Calculated properties

compound & space group & case & functional & remark & result \\
\hline
Pca2₁ Hf0.5Zr0.5O2 with Si on 3.12% and Ce on 3.12% of the cation sites & - & zero stress, single Hf15Zr15SiCeO64 SQS, homogeneous polarization switching via Pbcm, O ions crossing the cation planes & DFT-LDA & not checked against measurements & activation barrier for ferroelectric switching 153.4 meV per formula unit; end-point energy difference of the switching path (final minus initial) at fixed dopant arrangement 5.2 meV per formula unit; spontaneous polarization Ps (half the switched charge along c) 71.8 μC/cm² \\
In-Ga-Zn oxide (amorphous, 1:4:1 metal atomic ratio) & - & O atom (neighbours Ga at 1.85 Å (which has 5 O), Ga at 1.87 Å (4 O), In at 2.27 Å (6 O)), quenched structure 3, no defects, broadening of 1 eV, energy axis shifted so the ZnO peak matches experiment & r2SCAN with a full core hole & such values missed their lab check; a learned potential made the glass & oxygen K-edge XAS onset (0.25 Mb cross-section threshold) 532.01 eV; E_centroid (O K-edge XAS, 528–548 eV) 538.64 eV; oxygen K-edge absorption peak energy (1st of 2 peaks) 533.5 eV; position of the 2nd of 2 oxygen K-edge absorption peaks 538.3 eV \\
O vacancy near the interface of SiO2 with the polar basal-plane faces of 4H-SiC, model 3 & - & d = 3.1 Å into a-SiO2 from interface 2, 4H-SiC C face (000-1) against SiO2, 2-Si-coordinated site, EF = 4H-SiC VBM, O2-molecule reservoir & HISS & one site in one model; not checked against measurements & ΔHf (q = 0) 5.56 eV \\
cubic yttrium oxide & Ia-3, No. 206 & Zn at the Y position, 6-fold O-coordinated Y site, mean distance 2.28 Å, total magnetic moment 0 μB for q = -1 and 1 μB for q = -2 & DD-r2SCAN & it has rearranged away from the named sites; one charge is never the lowest (negative U); one vibration describes it poorly; from an extrapolated curve; such values missed their lab check & Huang–Rhys factor for lattice relaxation after the charge-state change -1 → -2, evaluated in charge state -2 72 \\
4H-silicon carbide & P6_3mc, No. 186 & Sc at the Si position paired with Cl at the C position, 4H polytype, charge +2, on the C site with 4 Si at 1.89 Å and the Si site with 4 C at 1.88 to 1.89 Å, atom: C with 3 Si at 1.82 to 1.86 Å and 1 Sc at 2.06 Å, 2.1 Å from the defect & r²SCAN & - & net Bader charge on C in the ground state -2.60 e; change in C Bader charge relative to the perfect crystal 0.13 e \\
baddeleyite-type hafnium oxide & - & O vacancy paired with W at the Hf position, charge +1, spin 1/2, on the O site with 4 Hf at a mean 2.20 Å, about C1 symmetry, nucleus: Hf with 6 O at 2.04 to 2.20 Å, 3.4 Å from the atom with the most spin & r2SCAN on HSE06 geometries & hardly checked against measurements for such a metal; the isotropic part lacks core polarization & ¹⁷⁷Hf Fermi contact hyperfine interaction -20.9 MHz; axial part (A∥ − A_iso)/2 of the ¹⁷⁷Hf hyperfine tensor -1.47 MHz \\
gas-phase insertion TiCpCl3 + SiF2 → Ti(SiClF2)CpCl2 & - & - & transition-state theory with Eckart tunneling on ωB97M-V//ωB97X-D3(BJ) & this method missed its lab check on rates; overstated, as the saddle lies below the reactants; may be far slower at low pressure & log10 per-collision reaction probability (HPL, 100 °C) -7.0; log10 per-collision reaction probability (HPL, 200 °C) -6.9; log10 per-collision reaction probability (HPL, 300 °C) -6.8; log10 per-collision reaction probability (HPL, 400 °C) -6.7 \\
the reaction Cu(Me-amd)* → Cu(CH3NC(CH3)NCH2)* + H* on Al-terminated θ-CuAl2(001) precovered with 21.9 Cu per nm² & - & 1.46 nm² cell, Me-amd: N,N'-dimethylacetamidinate & r2SCAN+rVV10//rev-vdW-DF2 & the same calculation in rev-vdW-DF2 missed its lab check on clean surfaces' barriers; the layer has a lower arrangement that the search missed; the surface itself rearranges; counts from the reactant's rearranged layer; the top may be too high, as its layer is in a higher form than the reactant's; the layer is metastable & transition-state energy referenced to the vapor-phase reactant -4.23 eV \\